Computed values

crystal  symmetry  system  method  result
AgCu4 intermetallic  P4/mmm  (110) surface, 7.6 Å slab  HSE06  calculated band gap 0.00 eV
FePdNi intermetallic  I4mm  neutral missing Fe atom (V_Fe), 27-site supercell, all Δμ = 0 relative to the elemental phases  r2SCAN  defect formation energy 1.64 eV
La2Fe2Al2C (lanthanum iron aluminum carbide)  C2/m  (010) surface, 4.2 Å slab  HISS+SOC  calculated band gap 0.00 eV
Zr3IrNi2Zn3 intermetallic  P-62m  Co incorporated on the Ni sublattice (Co_Ni), 1 in every 6 substituted  PET-OMat-S (machine-learned potential)  substitution energy 0.21 eV